DFT results

We ran DFT-PBEsol on monoclinic Ba2ZnIn3 [Cm, #8] and found that its formation energy is -0.45 eV per atom.